* InGa2Al3P6 [P-4m2, #115], neutral point defect P_{Al} (site 2 of 2), 24 atoms per supercell, pure elements as reference: r²SCAN formation energy 3.5 eV
* ZrSnSe4 [Cmc21, #36], sheet, 3L: r²SCAN+D3(BJ) electron affinity 4.2 eV
* Ti3WIr2, (110) film, film thickness ~9 Å, {110}-oriented with respect to the parent cubic axes, Co in place of the outermost Ir: r²SCAN work function 4.4 eV
* CoPSe [Pbca], (001) surface, 16.6 Å film: r²SCAN surface energy 0.7 J/m²
* ScAlO3 perovskite [Pnma, #62], point defect C_{O} (site 1 of 2), C doping level: 4.17%: HSE calculated widest gap near the Fermi level 2.156 eV, calculated gap between filled and empty levels 2.156 eV, net spin moment of the cell 2 μB, largest spin moment on one atom 1.051 μB
* Y6NiSb2 [P-62m, #189], neutral point defect Y_{i}, supercell size: 27 atoms: DFT-LDA density of states within about 0.4 eV of the Fermi level 1.034 states/eV per atom, largest spin moment on one atom 0.000 μB
* Sc3RhGa3Si2 [P31m, #157], point defect Mg_{Sc}, 1 out of 9: MACE-MPA-0 (machine-learned potential) substitution energy 1.6 eV
* Ta2WVS8 [P3m1, #156], point defect As_{S} (site 6 of 8), 1 out of 24: rVV10 substitution energy 2.1 eV
* NiAsS [Pca21, #29], (100) surface plane, 11.2-Å-thick slab: r²SCAN+SOC work function 5.1 eV
* In5N2PAs2 [Imm2], (100) surface, 5.9 Å film: DFT-LDA ionization energy 5.0 eV
* AgZn2InS4 [I-42m], Hg substituting for Zn, 1 in 10: GW (G0W0@r²SCAN) calculated widest gap near the Fermi level 1.818 eV, calculated gap between filled and empty levels 1.818 eV; vs lab value: undoped Ag0.5In0.5ZnS2 (alloy): optical gap = 1.95 eV (solid solution of ZnS and AgInS2)
* Tl2ZrF6 [P-3m1, #164], (10-10) surface plane, 21.0-Å-thick slab: GGA-PBEsol surface energy 0.1 J/m²
* GaAl3BAs5 [Imm2, #44], (100) surface plane, 3.9-Å-thick slab: GGA-PBEsol ionization energy 5.2 eV
* YIn2Sc3Pd6 [Immm]: GGA-PBEsol bulk modulus 125 GPa
* ZrTeHI [R3m]: DFT-LDA shear modulus (Hill average) 26.05 GPa, Young's modulus (Hill average) 64.32 GPa, elastic constant C11 139.4 GPa, elastic constant C12 33.75 GPa, elastic constant C13 10.92 GPa
* ZrTi3Pt4Si4 [Pm], neutral Ti vacancy (site 2 of 3), 24-atom cell, from the pure elements: PET-MAD-S 1.6 (machine-learned potential) formation energy 3.0 eV
* rock-salt NpAs, (001) surface plane, 5.7-Å-thick slab: optPBE-vdW work function 4.2 eV
* ordered ZnS0.125Se0.875 [R3m, #160], neutral point defect V_{Zn} (site 8 of 8), 48 atoms per supercell, pure elements as reference: r²SCAN+rVV10 (remark: doubtful: it includes the strain energy of another functional's geometry) formation energy 3.9 eV
* FeSi2 [P4/mmm], As substituting for Si, 1 in 16: HSE (remark: doubtful: the cells may be in different spin or electronic states, so their differences needn't come from the stated change) density of states within about 0.4 eV of the Fermi level 0.108 states/eV per atom
* Cs3RbCd2Pb2 [Pm, #6], point defect Tl_{Pb} (site 2 of 2), 1 out of 8: SOGGA (remark: doubtful: it includes the strain energy of another functional's geometry) substitution energy 0.7 eV
* Fe3Al2Si3 [P-1, #2], point defect Br_{Si} (6-fold site), 1 out of 12: r²SCAN (remark: doubtful) net spin moment of the cell 1 μB, largest spin moment on one atom 1.395 μB
* Mo3Cr [P4/mmm, #123], point defect W_{Mo} (14-fold site), 1 out of 24: r²SCAN+SOC density of states within about 0.4 eV of the Fermi level 0.639 states/eV per atom
* V2Cr2GaSe8 [Imm2, #44], (110) surface plane, 10.1-Å-thick slab: r²SCAN magnetic moment 0.7 μB per atom
* Hf2ZrTiN4 [P4/mmm, #123], point defect Pb_{Zr}, 1 out of 4: r²SCAN substitution energy 8.1 eV